First-principles data

According to BEEF-vdW, Ge5C3 (space group I-42m) has an enthalpy of formation of 0.54 eV/atom.
At the PBEsol level, HfZrTi2Nb4Ge4 (space group Amm2) shows an enthalpy of formation of -0.63 eV/atom.